{"compound": "β-Si3N4(0001) slab terminated by 6.0 NH2 and 6.0 NH per square nanometer of surface", "system": "C atom (in C3NiO3; bonded to O and Ni; one of 3 alike) of the adsorbed product of the step Ni(CO)4 → Ni(CO)3* + CO, adsorption density 0.67 nm⁻²", "method": "HSE06 ΔSCF on r2SCAN+rVV10 geometries", "remark": "not checked against measurements; the product may have lower forms; less sure, as electrons probably drifted into a level that the hole pulls down", "core-level C 1s binding-energy shift (relative to C bonded to O and Ni in gaseous Ni(CO)4) [eV]": -2.75}
{"compound": "hydroxylated anatase TiO2(001) slab with 4.7 terminally bound OH per nm² of surface", "system": "C atom (bonded to 2 H, O and C) of intact adsorbed BuOH, adsorption density 0.78 nm⁻²", "method": "PBEsol ΔSCF on r2SCAN+rVV10 geometries", "remark": "not checked against measurements; the real surface's full reconstruction is left out", "core-level C 1s binding-energy shift (relative to C bonded to 2 H, O and C in gaseous BuOH) [eV]": -0.09}
{"compound": "bare W(110) slab", "system": "C atom (bonded to H, 2 C and Ru, and to W of the surface) of intact adsorbed (benzene)(1,3-cyclohexadiene)ruthenium, adsorption density 0.88 nm⁻²", "method": "PBEsol ΔSCF on r2SCAN+rVV10 geometries", "remark": "not checked against measurements; partly dissociated, with a bond stretched by over 18%", "core-level C 1s binding-energy shift (relative to C bonded to H, 2 C and Ru in gaseous Ru(C6H6)(chd), a mean over 6 such atoms, after adding the adsorbate-free surface's work function) [eV]": -0.91}
{"compound": "Si(100)(2×1) with 0.5 ML OH and 0.5 ML H paired on each dimer, with OH confined to one side of the row", "system": "C atom (in C4H12O4Ti; bonded to 3 H and O; C-O 1.40 Å; one of 3 alike) of reacted Ti(OMe)4 (turned into C4H13O5Ti (with OH from the slab, on Si)), adsorption density 0.85 nm⁻²", "method": "r2SCAN ΔSCF on r2SCAN+rVV10 geometries", "remark": "not checked against measurements; the surface is metastable, as it has a lower form; other products may be lower", "core-level C 1s binding-energy shift (relative to C bonded to 3 H and O in gaseous Ti(OMe)4) [eV]": -0.62, "initial-state part of the C 1s shift (relative to C bonded to 3 H and O in gaseous Ti(OMe)4) [eV]": 0.51, "final-state (screening) part of the C 1s shift (relative to C bonded to 3 H and O in gaseous Ti(OMe)4) [eV]": -1.13}
{"compound": "low-cristobalite SiO2 (101) facet terminated by single silanols at 4.9/nm²", "system": "C atom (in C4H13N2O3Si; bonded to 3 H and N; one of 4 alike) of the adsorbed product of the step O-SiH(NMe2)2* + O3 → O-Si(NMe2)2(OOOH)* (earlier: SiH(NMe2)3 binds at O-H and loses NMe2 as HNMe2), adsorption density 0.61 nm⁻²", "method": "HSE06 ΔSCF on r2SCAN+rVV10 geometries", "remark": "not checked against measurements; the product may have lower forms", "core-level C 1s binding-energy shift (relative to C bonded to 3 H and N in gaseous SiH(NMe2)3) [eV]": 0.06}
{"compound": "amorphous Al2O3 with a surface OH density of 7.2 nm⁻²", "system": "C atom (in a molecule with no bond to the surface; bonded to 2 H, N and C; one of 2 alike) of intact adsorbed SiMe3(NEt2), adsorption density 0.90 nm⁻²", "method": "r2SCAN ΔSCF on r2SCAN+rVV10 geometries", "remark": "not checked against measurements; one small patch, and a learned potential made the glass; the surface is metastable, as it has a lower form", "core-level C 1s binding-energy shift (relative to C bonded to 2 H, N and C in gaseous SiMe3(NEt2)) [eV]": -0.40, "initial-state part of the C 1s shift (relative to C bonded to 2 H, N and C in gaseous SiMe3(NEt2)) [eV]": 0.50, "final-state (screening) part of the C 1s shift (relative to C bonded to 2 H, N and C in gaseous SiMe3(NEt2)) [eV]": -0.90}
{"compound": "hydroxylated monoclinic HfO2(-111), with 2.3 terminal OH and 2.3 bridging OH per nm²", "system": "C atom (in COS; bonded to O and S, and to O of the surface) of reacted COS (turned into CHO2S (with OH from the slab, on Hf)), coverage 0.76 per nm²", "method": "PBEsol ΔSCF on r2SCAN+rVV10 geometries", "remark": "not checked against measurements; other products may be lower; less sure, as electrons probably drifted into a level that the hole pulls down", "core-level C 1s binding-energy shift (relative to C bonded to O and S in gaseous COS) [eV]": -1.25}
{"compound": "Ru(0001) slab with an ordered (2×2) overlayer of O adatoms in threefold hcp positions (¼ monolayer)", "system": "C atom (in a molecule with no bond to the surface; bonded to 3 H and O) of intact adsorbed SiMe3(OMe), adsorption density 0.99 nm⁻²", "method": "PBEsol ΔSCF on r2SCAN+rVV10 geometries", "remark": "not checked against measurements", "core-level C 1s binding-energy shift (relative to C bonded to 3 H and O in gaseous SiMe3(OMe), after adding the adsorbate-free surface's work function) [eV]": -0.82}
{"compound": "monoclinic ZrO2(-111) hydroxylated to 4.5 bridged OH groups/nm²", "system": "C atom (in C9H17N2O3Zr; bonded to 2 H, N and O) of the adsorbed product of the step O-Zr(C5H5)(NMe2)2* + O3 → O-Zr(C5H5)(NMe2)(NMeCH2-OOOH)* (earlier: ZrCp(NMe2)3 binds at O-H and loses NMe2 as HNMe2), adsorption density 0.75 nm⁻²", "method": "PBEsol ΔSCF on r2SCAN+rVV10 geometries", "remark": "not checked against measurements; the product may have lower forms", "core-level C 1s binding-energy shift (relative to C bonded to 3 H and N in gaseous ZrCp(NMe2)3) [eV]": 0.64}
{"compound": "ZnO(0001) (wurtzite, hydroxylated, 5.6 bridging OH/nm²)", "system": "C atom (bonded to H, N and C; one of 2 alike) of intact adsorbed pyridine, adsorption density 0.92 nm⁻²", "method": "HSE06 ΔSCF on r2SCAN+rVV10 geometries", "remark": "not checked against measurements; the slab has an unscreened polarization field; a bond of the surface opens; less sure, as electrons probably drifted into a level that the hole pulls down", "core-level C 1s binding-energy shift (relative to C bonded to H, N and C in gaseous pyridine) [eV]": -1.35}
{"compound": "4H-SiC(11-20) with an overlayer of SiO2", "system": "C atom (bonded to 1 C at 1.56 Å and 3 Si at 1.92 to 1.95 Å; 1.7 Å from the defect's centre; 2.4 Å into the 4H-SiC from the interface) at a Si vacancy (charge +1; spin moment 1 μB; 3.8 Å into the 4H-SiC from the interface) in a stack", "method": "PBEsol ΔSCF on HSE06 geometries", "remark": "atoms' shifts narrowly missed their lab check; one small model of the interface; the mean of any spin-split line; atoms move off their sites", "core-level C 1s binding-energy shift (relative to the mean line inside the 4H-SiC without the defect) [eV]": 1.11}
{"compound": "4H-silicon carbide", "system": "W interstitial, 4H polytype, charge +4, atom: C with 1 W at 1.87 Å and 3 Si at 1.89 to 2.06 Å, 1.9 Å from the defect", "method": "PBEsol ΔSCF on r2SCAN geometries", "remark": "such values missed their lab check; less sure, as charge may have moved towards the hole", "core-level C 1s binding-energy shift (relative to the same site in the perfect crystal) [eV]": 2.69, "core-level C 1s binding-energy shift (relative to the mean over C's sites in the perfect crystal) [eV]": 2.66}
{"compound": "amorphous Ta2O5 with 4.7 OH per nm²", "system": "C atom (bonded to 2 O and C) of intact adsorbed acetic acid, coverage 0.79 per nm²", "method": "HSE06 ΔSCF on r2SCAN+rVV10 geometries", "remark": "not checked against measurements; one small patch, and a learned potential made the glass; the surface is metastable, as it has a lower form; at best metastable, as a reacted form is lower; less sure, as electrons probably drifted into a level that the hole pulls down", "core-level C 1s binding-energy shift (relative to C bonded to 2 O and C in gaseous AcOH) [eV]": -0.91}
{"compound": "bare Mo(110) slab", "system": "C atom (in C11H10Co2O5; bonded to O and Co, and to 3 Mo of the surface; one of 4 alike) of the adsorbed product of the step CCTBA → CO* + C11H10Co2O5* (CCTBA dissociates at its Co-C bond), adsorption density 0.89 nm⁻²", "method": "PBEsol ΔSCF on r2SCAN+rVV10 geometries", "remark": "not checked against measurements; the product may have lower forms", "core-level C 1s binding-energy shift (relative to C bonded to O and Co in gaseous CCTBA, a mean over 6 such atoms, after adding the adsorbate-free surface's work function) [eV]": -3.59}
{"compound": "bare Ta(110) slab", "system": "C atom (in CH3In; bonded to 3 H and In) of reacted InMe3 (split into CH3In (on Ta) and 2 × CH3 (on Ta)), adsorption density 0.81 nm⁻²", "method": "PBEsol ΔSCF on r2SCAN+rVV10 geometries", "remark": "not checked against measurements; other products may be lower; a charge-transfer final state, so the main line may lie higher", "core-level C 1s binding-energy shift (relative to C bonded to 3 H and In in gaseous InMe3, after adding the adsorbate-free surface's work function) [eV]": -0.83}
{"compound": "amorphous InGaZnO4 with 6.9 OH per nm²", "system": "C atom (bonded to 3 H and C; one of 2 alike) of intact adsorbed iPrOH, coverage 0.86 per nm²", "method": "r2SCAN ΔSCF on r2SCAN+rVV10 geometries", "remark": "not checked against measurements; one small patch, and a learned potential made the glass; the surface is metastable, as it has a lower form", "core-level C 1s binding-energy shift (relative to C bonded to 3 H and C in gaseous iPrOH, a mean over 2 such atoms) [eV]": -0.49, "initial-state part of the C 1s shift (relative to C bonded to 3 H and C in gaseous iPrOH, a mean over 2 such atoms) [eV]": 0.64, "final-state (screening) part of the C 1s shift (relative to C bonded to 3 H and C in gaseous iPrOH, a mean over 2 such atoms) [eV]": -1.13}
{"compound": "bare TiSi2 (001) substrate (C54 phase)", "system": "C atom (bonded to H and 2 C; one of 5 alike) of intact adsorbed aniline, adsorption density 0.64 nm⁻²", "method": "RPBE ΔSCF on r2SCAN+rVV10 geometries", "remark": "not checked against measurements; the thin slab distorts; the surface is metastable, as it has a lower form; a bond of the surface opens", "core-level C 1s binding-energy shift (relative to C bonded to H and 2 C in gaseous aniline, a mean over 5 such atoms, after adding the adsorbate-free surface's work function) [eV]": -1.49}
{"compound": "bare Pt(111)", "system": "C atom (in C6H18N3Si; bonded to 3 H and N; C-N 1.48 Å; one of 5 alike) of reacted SiH(NMe2)3 (split into C6H18N3Si (on Pt) and H (on Pt)), coverage 0.94 per nm²", "method": "PBEsol ΔSCF on r2SCAN+rVV10 geometries", "remark": "not checked against measurements; other products may be lower", "core-level C 1s binding-energy shift (relative to C bonded to 3 H and N in gaseous SiH(NMe2)3, after adding the adsorbate-free surface's work function) [eV]": 0.02}
{"compound": "boron nitride", "space_group": "F-43m", "system": "C substituting for N paired with C substituting for B, charge 0, atom: C with 1 C at 1.50 Å and 3 N at 1.53 Å, part of the defect", "method": "PBEsol ΔSCF on r2SCAN geometries", "remark": "such values missed their lab check", "core-level C 1s binding-energy shift (relative to C on N's site at charge -1) [eV]": 7.40}
{"compound": "ordered Hf0.5Zr0.5O2", "space_group": "Pc", "system": "Ta substituting for Hf paired with C substituting for O, polar orthorhombic phase, Hf and Zr in alternate (001) planes, charge -3, on the O site with 2 Hf at 2.13 to 2.25 Å and 2 Zr at 2.13 to 2.26 Å, atom: C with 1 Ta at 1.98 Å, 2 Zr at 2.14 to 2.17 Å and 1 Hf at 2.20 Å, part of the defect", "method": "r2SCAN ΔSCF", "remark": "such values missed their lab check", "core-level C 1s binding-energy shift (relative to C on O's site at charge -2) [eV]": 0.36, "initial-state part of the C 1s shift (relative to C on O's site at charge -2) [eV]": 0.38, "final-state (screening) part of the C 1s shift (relative to C on O's site at charge -2) [eV]": -0.02}
{"compound": "bare Al(111) slab", "system": "C atom (in C6H7; bonded to H and 2 C, and to Al of the surface; one of 4 alike) of reacted Pt(MeCp)Me3 (split into C3H9Pt (on Al) and C6H7 (on Al)), adsorption density 0.91 nm⁻²", "method": "r2SCAN ΔSCF on r2SCAN+rVV10 geometries", "remark": "not checked against measurements; other products may be lower", "core-level C 1s binding-energy shift (relative to C bonded to H, 2 C and Pt in gaseous Pt(MeCp)Me3, a mean over 4 such atoms, after adding the adsorbate-free surface's work function) [eV]": -1.12, "initial-state part of the C 1s shift (relative to C bonded to H, 2 C and Pt in gaseous Pt(MeCp)Me3, a mean over 4 such atoms, after adding the adsorbate-free surface's work function) [eV]": 0.57, "final-state (screening) part of the C 1s shift (relative to C bonded to H, 2 C and Pt in gaseous Pt(MeCp)Me3, a mean over 4 such atoms, after adding the adsorbate-free surface's work function) [eV]": -1.69}
{"compound": "AlN(0001) with 3/4 ML of F (1 ML = one per top-layer Al atom)", "system": "C atom (in C2H6In; bonded to 3 H and In, and to Al of the surface) of reacted InMe3 (split into C2H6In (on Al and F) and CH3 (on Al)), adsorption density 1.00 nm⁻²", "method": "HSE06 ΔSCF on r2SCAN+rVV10 geometries", "remark": "not checked against measurements; the slab has an unscreened polarization field; other products may be lower", "core-level C 1s binding-energy shift (relative to C bonded to 3 H and In in gaseous InMe3) [eV]": 1.17}
{"compound": "bare Ti(0001) slab", "system": "C atom (in C4H10NSi; bonded to 2 H and Si, and to 3 Ti of the surface) of reacted SiMe2(NMe2)2 (split into C4H10NSi (on Ti), 2 × H (on Ti) and C2H6N (on Ti)), adsorption density 0.84 nm⁻²", "method": "r2SCAN ΔSCF on r2SCAN+rVV10 geometries", "remark": "not checked against measurements; other products may be lower", "core-level C 1s binding-energy shift (relative to C bonded to 3 H and Si in gaseous SiMe2(NMe2)2, after adding the adsorbate-free surface's work function) [eV]": -1.33, "initial-state part of the C 1s shift (relative to C bonded to 3 H and Si in gaseous SiMe2(NMe2)2, after adding the adsorbate-free surface's work function) [eV]": 1.99, "final-state (screening) part of the C 1s shift (relative to C bonded to 3 H and Si in gaseous SiMe2(NMe2)2, after adding the adsorbate-free surface's work function) [eV]": -3.32}